r²SCAN run on MgAg7In2Sn2 (I4/mmm) finished: abs. cross section per particle volume (small sphere in water, 400–700 nm) = 10 μm²/μm³, abs. cross section per particle volume (small sphere in water, 700–1350 nm) = 1.8 μm²/μm³
r²SCAN run on Sc3Au4Ga2 (C2/m) finished: abs. cross section per particle volume (small sphere in water, 400–700 nm) = 18 μm²/μm³, abs. cross section per particle volume (small sphere in water, 700–1350 nm) = 6.6 μm²/μm³
r2SCAN+rVV10 run on LaFe (R-3m) finished: abs. cross section per particle volume (small sphere in water, 400–700 nm) = 15 μm²/μm³, abs. cross section per particle volume (small sphere in water, 700–1350 nm) = 4.8 μm²/μm³
r²SCAN run on Nb2Ru5ZnB2 (P4/mbm) finished: abs. cross section per particle volume (small sphere in water, 400–700 nm) = 8.4 μm²/μm³, abs. cross section per particle volume (small sphere in water, 700–1350 nm) = 3.6 μm²/μm³
r²SCAN run on Mg2Pd3Ga (Cmmm) finished: abs. cross section per particle volume (small sphere in water, 400–700 nm) = 36 μm²/μm³, abs. cross section per particle volume (small sphere in water, 700–1350 nm) = 2.5 μm²/μm³
r²SCAN run on TiMo (Amm2) finished: abs. cross section per particle volume (small sphere in water, 400–700 nm) = 12 μm²/μm³, abs. cross section per particle volume (small sphere in water, 700–1350 nm) = 3.8 μm²/μm³
r²SCAN run on Y4Rh3Pd (P4/mmm) finished: abs. cross section per particle volume (small sphere in water, 400–700 nm) = 24 μm²/μm³, abs. cross section per particle volume (small sphere in water, 700–1350 nm) = 6.1 μm²/μm³
r²SCAN run on La6Mg5Al (Cmmm) finished: abs. cross section per particle volume (small sphere in water, 400–700 nm) = 18 μm²/μm³, abs. cross section per particle volume (small sphere in water, 700–1350 nm) = 4.5 μm²/μm³
r²SCAN run on V2CoNiIr2Al2 (P-4m2) finished: abs. cross section per particle volume (small sphere in water, 400–700 nm) = 7.3 μm²/μm³, abs. cross section per particle volume (small sphere in water, 700–1350 nm) = 4.9 μm²/μm³
r2SCAN+rVV10 run on RhSnS4 (C2/m) finished: abs. cross section per particle volume (small sphere in water, 400–700 nm) = 5.9 μm²/μm³, abs. cross section per particle volume (small sphere in water, 700–1350 nm) = 9.7 μm²/μm³
r²SCAN run on ZrPd3Zn2 (P-3m1) finished: abs. cross section per particle volume (small sphere in water, 400–700 nm) = 20 μm²/μm³, abs. cross section per particle volume (small sphere in water, 700–1350 nm) = 6.4 μm²/μm³
r²SCAN run on orthorhombic molybdenum nickel boride finished: abs. cross section per particle volume (small sphere in water, 400–700 nm) = 10 μm²/μm³, abs. cross section per particle volume (small sphere in water, 700–1350 nm) = 4.1 μm²/μm³
r²SCAN run on Ti6MoRu (I4/mmm) finished: abs. cross section per particle volume (small sphere in water, 400–700 nm) = 11 μm²/μm³, abs. cross section per particle volume (small sphere in water, 700–1350 nm) = 5.0 μm²/μm³
r²SCAN run on Hf2Ni3PdAl2 (P-4m2) finished: abs. cross section per particle volume (small sphere in water, 400–700 nm) = 16 μm²/μm³, abs. cross section per particle volume (small sphere in water, 700–1350 nm) = 8.9 μm²/μm³
r²SCAN run on La2Pd4AgSn3 (P-4m2) finished: abs. cross section per particle volume (small sphere in water, 400–700 nm) = 24 μm²/μm³, abs. cross section per particle volume (small sphere in water, 700–1350 nm) = 7.8 μm²/μm³
r²SCAN run on Sc4Au2ZnGa (R-3m) finished: abs. cross section per particle volume (small sphere in water, 400–700 nm) = 17 μm²/μm³, abs. cross section per particle volume (small sphere in water, 700–1350 nm) = 11 μm²/μm³
r²SCAN run on Heusler Ru2MnGa finished: abs. cross section per particle volume (small sphere in water, 400–700 nm) = 9.3 μm²/μm³, abs. cross section per particle volume (small sphere in water, 700–1350 nm) = 3.2 μm²/μm³
r²SCAN run on NdAsS (Pnma) finished: abs. cross section per particle volume (small sphere in water, 400–700 nm) = 12 μm²/μm³, abs. cross section per particle volume (small sphere in water, 700–1350 nm) = 3.7 μm²/μm³
r²SCAN run on SrIrPdGa2 (P4/nmm) finished: abs. cross section per particle volume (small sphere in water, 400–700 nm) = 25 μm²/μm³, abs. cross section per particle volume (small sphere in water, 700–1350 nm) = 5.3 μm²/μm³
r²SCAN run on BaGaSn2 (P21/m) finished: abs. cross section per particle volume (small sphere in water, 400–700 nm) = 12 μm²/μm³, abs. cross section per particle volume (small sphere in water, 700–1350 nm) = 6.1 μm²/μm³
r2SCAN+rVV10 run on Rb4Ag3Cl10 (I4/mmm) finished: abs. cross section per particle volume (small sphere in water, 400–700 nm) = 11 μm²/μm³, abs. cross section per particle volume (small sphere in water, 700–1350 nm) = 40 μm²/μm³
r²SCAN run on Sc5Ag4Ga (P4/mmm) finished: abs. cross section per particle volume (small sphere in water, 400–700 nm) = 24 μm²/μm³, abs. cross section per particle volume (small sphere in water, 700–1350 nm) = 8.8 μm²/μm³
r²SCAN run on SrIrSn5 (P4/mmm) finished: abs. cross section per particle volume (small sphere in water, 400–700 nm) = 12 μm²/μm³, abs. cross section per particle volume (small sphere in water, 700–1350 nm) = 4.3 μm²/μm³
r²SCAN run on Pd2RhSn (P4/mmm) finished: abs. cross section per particle volume (small sphere in water, 400–700 nm) = 13 μm²/μm³, abs. cross section per particle volume (small sphere in water, 700–1350 nm) = 3.8 μm²/μm³
r²SCAN run on Sr2Pt3AuIn4 (P-4m2) finished: abs. cross section per particle volume (small sphere in water, 400–700 nm) = 28 μm²/μm³, abs. cross section per particle volume (small sphere in water, 700–1350 nm) = 4.6 μm²/μm³
r²SCAN run on MnCo5Al4 (P4/mmm) finished: abs. cross section per particle volume (small sphere in water, 400–700 nm) = 15 μm²/μm³, abs. cross section per particle volume (small sphere in water, 700–1350 nm) = 6.0 μm²/μm³
r²SCAN run on ZrPd4Zn2In (P4/mmm) finished: abs. cross section per particle volume (small sphere in water, 400–700 nm) = 14 μm²/μm³, abs. cross section per particle volume (small sphere in water, 700–1350 nm) = 8.1 μm²/μm³
r²SCAN run on Ba3Pd4As4 (C2/m) finished: abs. cross section per particle volume (small sphere in water, 400–700 nm) = 20 μm²/μm³, abs. cross section per particle volume (small sphere in water, 700–1350 nm) = 9.3 μm²/μm³
r2SCAN+rVV10 run on Y4ScTe5 (I4/m) finished: abs. cross section per particle volume (small sphere in water, 400–700 nm) = 26 μm²/μm³, abs. cross section per particle volume (small sphere in water, 700–1350 nm) = 17 μm²/μm³
r²SCAN run on LaYPd4In2 (P-6m2) finished: abs. cross section per particle volume (small sphere in water, 400–700 nm) = 26 μm²/μm³, abs. cross section per particle volume (small sphere in water, 700–1350 nm) = 5.2 μm²/μm³
r²SCAN run on Rh4SnSb3 (Pm) finished: abs. cross section per particle volume (small sphere in water, 400–700 nm) = 13 μm²/μm³, abs. cross section per particle volume (small sphere in water, 700–1350 nm) = 3.8 μm²/μm³
r²SCAN run on YPd3Ag2 (Cmmm) finished: abs. cross section per particle volume (small sphere in water, 400–700 nm) = 16 μm²/μm³, abs. cross section per particle volume (small sphere in water, 700–1350 nm) = 7.3 μm²/μm³